Simulation summary

Sr2RuAgZn6 (C2/m) was studied in GGA-PBEsol, where its computed band gap equals 0.00 eV.